MoGeC₂ (space group P3m1) / r2SCAN meta-GGA / E_form 0.44 eV/atom